Calculated properties

PBE predicts that UNpSe5 in P42mc has a largest site-resolved magnetic moment of 3.50 Bohr magnetons, a net magnetization of 0.40 T, an abs((N_↑ − N_↓)/(N_↑ + N_↓)) at EF of 92 % and a magnetic energy difference ΔE = E_other − EFM (lowest-energy other order) of 11 meV per magnetic atom. r2SCAN gives CsYNb2O7 in Amm2 a net magnetization of 0.00 μB per atom. r2SCAN+U+rVV10 gives TlMoCl6 in R-3 a net magnetization of 0.00 μB per atom. r2SCAN gives Mn4Fe5Co in P4mm an average volume per atom of 12.6 Å3/atom. HSE06 predicts that SrCu2ZnO4 in P4/mmm has a largest site-resolved magnetic moment of 0.67 Bohr magnetons and a net magnetization of 0.00 T. r2SCAN predicts that Sn5GeAs4 in P3m1 has an average volume per atom of 29.6 Å3/atom. TASK predicts that Ra2YPaO6 in I4/m has a calculated difference between the minimum direct gap and the fundamental gap with the TASK functional of 0.02 eV. r2SCAN+rVV10 gives CaGa2Te2Br2 in P3m1 (no spin) a mass density of 4.52 g cm⁻³ and an atomization energy per atom of 3.54 eV/atom.